| formula | symmetry | system | functional | remark | result |
|---|---|---|---|---|---|
| Lu3GeSe2 | Immm | on the lattice of Sc3GeSe2 | DFT-PBEsol | - | mean distance to the nearest neighbour 2.687 Å; mean distance from the Lu site to its 6 nearest neighbours 2.710 Å |
| barium hafnium antimonide BaHfSb₂ | R3̄m | on the lattice of BaHfAs2 | DFT-r2SCAN | - | mean distance to the nearest neighbour 2.904 Å; mean distance from the Sb site to its 3 nearest neighbours 2.808 Å |
| anticotunnite Li₂O | - | +1.6% uniaxial strain along [100], other dimensions held | DFT-HSE06 | - | mean distance to the nearest neighbour 1.942 Å; shortest distance from O to its first shell of neighbours 1.938 Å; longest distance from O to its first shell of neighbours 2.084 Å |
| hafnium copper germanide HfCuGe | P6̄m2 | on the lattice of HfCuSn | DFT-r2SCAN | - | mean distance to the nearest neighbour 2.692 Å; mean distance from the Ge site to its 3 nearest neighbours 2.573 Å |
| Tl₂HgSiSe₄ | I4̄2m | +3.6% shear strain between [110] and [001] | DFT-HSE06 | - | mean distance to the nearest neighbour 2.608 Å; shortest distance from Tl to its first shell of neighbours 3.352 Å; longest distance from Tl to its first shell of neighbours 4.121 Å |
| barium hafnium nitride BaHfN₂ | I4̄2d | on the lattice of BaTiN2 | DFT-HSE06 | - | mean distance to the nearest neighbour 2.157 Å; mean distance from the Hf site to its 4 nearest neighbours 2.008 Å |
| AlSbO₄ | P2₁/c | on the lattice of ScSbO4 | DFT-r2SCAN | - | mean distance to the nearest neighbour 2.022 Å; mean distance from the Al site to its 6 nearest neighbours 2.044 Å |
| bismuth bromide BiBr₃ | C2/m | +1% biaxial strain in the (001) plane, other dimensions held | r²SCAN+rVV10 | - | mean distance to the nearest neighbour 2.877 Å; shortest distance from Bi to its first shell of neighbours 2.876 Å; longest distance from Bi to its first shell of neighbours 2.882 Å |
| L12-ordered Pt₃Ni | - | +2.25% shear strain between [110] and [001] | DFT-r2SCAN | - | mean distance to the nearest neighbour 2.702 Å; shortest distance from Pt to its first shell of neighbours 2.702 Å; longest distance from Pt to its first shell of neighbours 2.746 Å |
| Al₆BAs₇ | R3m | on the lattice of Al6BP7 | DFT-r2SCAN | - | mean distance to the nearest neighbour 2.292 Å; mean distance from the As site to its first shell of neighbours 2.324 Å |
| Mg3Al3Sb3SO2 | Cm | on the lattice of Cd3Al3Sb3SO2 | DFT-r2SCAN | - | mean distance to the nearest neighbour 2.138 Å; mean distance from the Mg site to its 4 nearest neighbours 2.629 Å |
| lanthanum cobalt gallium boride LaCo₂Ga₂B | P4/mmm | +3.38% shear strain between [100] and [001] | DFT-r2SCAN | - | mean distance to the nearest neighbour 2.279 Å; shortest distance from Co to its first shell of neighbours 2.004 Å; longest distance from Co to its first shell of neighbours 2.004 Å |
| Ag₂Te₂Se | C2/m | +3.6% shear strain between [100] and [010] | DFT-PBEsol | - | mean distance to the nearest neighbour 2.750 Å; shortest distance from Se to its first shell of neighbours 2.770 Å; longest distance from Se to its first shell of neighbours 2.783 Å |
| MgLaCuZn | F-43m | on the lattice of MgScCuZn | DFT-r2SCAN | - | mean distance to the nearest neighbour 2.787 Å; mean distance from the La site to its 8 nearest neighbours 2.787 Å |
| Tl2PdCl3Br | Amm2 | +1.6% uniaxial strain along [001], other dimensions held | DFT-r2SCAN | - | mean distance to the nearest neighbour 2.621 Å; shortest distance from Cl to its first shell of neighbours 2.319 Å; longest distance from Cl to its first shell of neighbours 2.333 Å |
| thallium platinum fluoride Tl₂PtF₆ | Fm3̄m | on the lattice of Cs2PtF6 | DFT-HSE06 | - | mean distance to the nearest neighbour 2.237 Å; mean distance from the Tl site to its 12 nearest neighbours 3.262 Å |
| barium lanthanum gold oxide BaLaAuO₄ | I4mm | on the lattice of BaLaCuO4 | DFT-r2SCAN | - | mean distance to the nearest neighbour 2.129 Å; mean distance from the Au site to its 6 nearest neighbours 2.087 Å |
| YScGe2O7 | C2 | -2.4% biaxial strain in the (001) plane, other dimensions held | DFT-HSE06 | - | mean distance to the nearest neighbour 1.801 Å; shortest distance from O to its first shell of neighbours 1.725 Å; longest distance from O to its first shell of neighbours 1.749 Å |
| SiP | P6₃mc | - | r²SCAN+D3(BJ) | doubtful | mean distance to the nearest neighbour 2.321 Å; shortest distance from Si to another atom 2.321 Å |
| nickel silicide Ni₂Si | Fm3̄m | on the lattice of Ir2Si | DFT-r2SCAN | - | mean distance to the nearest neighbour 2.429 Å; mean distance from the Ni site to its 4 nearest neighbours 2.429 Å |
| platinum lead bismuth oxide PtPbBiO₆ | P312 | +2.4% biaxial strain in the (0001) plane, other dimensions held | DFT-r2SCAN | - | mean distance to the nearest neighbour 2.069 Å; shortest distance from O to its first shell of neighbours 2.000 Å; longest distance from O to its first shell of neighbours 2.170 Å |
| Rb₂MnGeS₄ | I4̄2m | on the lattice of Rb2MnSnS4 | DFT-HSE06 | - | mean distance to the nearest neighbour 2.555 Å; mean distance from the Ge site to its 4 nearest neighbours 2.245 Å |
| D022 VAl₃ | - | +1% biaxial strain in the (110) plane, other dimensions held | DFT-r2SCAN | - | mean distance to the nearest neighbour 2.648 Å; shortest distance from V to its first shell of neighbours 2.648 Å; longest distance from V to its first shell of neighbours 2.805 Å |
| 1T-SiTe2 | P-3m1 | +2.4% biaxial strain in the (0001) plane, other dimensions held | r²SCAN+rVV10 | - | mean distance to the nearest neighbour 2.745 Å; shortest distance from Si to its first shell of neighbours 2.745 Å; longest distance from Si to its first shell of neighbours 2.745 Å |
| AlInTeS₅ | P1 | on the lattice of InGaTeS5 | DFT-PBEsol | - | mean distance to the nearest neighbour 2.299 Å; mean distance from the Al site to its 4 nearest neighbours 2.270 Å |
| platinum bismuth telluride PtBiTe | Pmn2₁ | on the lattice of PtSbTe | DFT-r2SCAN | - | mean distance to the nearest neighbour 2.691 Å; mean distance from the Bi site to its 4 nearest neighbours 2.806 Å |
| magnesium mercury oxide MgHgO₂ | R3̄m | at 4 GPa | DFT-HSE06 | doubtful: two programs disagree under PBEsol | mean distance to the nearest neighbour 2.003 Å |
| PdAl | P213 | +2.25% shear strain between [110] and [001] | DFT-r2SCAN | - | mean distance to the nearest neighbour 2.555 Å; shortest distance from Pd to its first shell of neighbours 2.535 Å; longest distance from Pd to its first shell of neighbours 3.032 Å |
| barium zinc fluoride Ba₂ZnF₆ | P3̄m1 | +1.5% uniaxial strain along [0001], other dimensions held | DFT-r2SCAN | - | mean distance to the nearest neighbour 2.199 Å; shortest distance from Ba to its first shell of neighbours 2.789 Å; longest distance from Ba to its first shell of neighbours 2.899 Å |
| lanthanum copper aluminum silicide LaCuAlSi₂ | I4mm | on the lattice of LaPtAlSi2 | DFT-r2SCAN | - | mean distance to the nearest neighbour 2.629 Å; mean distance from the Cu site to its 5 nearest neighbours 2.461 Å |
| calcium cobalt manganese germanide CaCoMnGe₂ | I4̄m2 | +1.5% biaxial strain in the (001) plane, other dimensions held | DFT-PBEsol | - | mean distance to the nearest neighbour 2.523 Å; shortest distance from Co to its first shell of neighbours 2.375 Å; longest distance from Co to its first shell of neighbours 2.375 Å |
| gamma-TiCu | - | +4.5% shear strain between [100] and [001] | DFT-r2SCAN | - | mean distance to the nearest neighbour 2.537 Å; shortest distance from Cu to its first shell of neighbours 2.493 Å; longest distance from Cu to its first shell of neighbours 2.718 Å |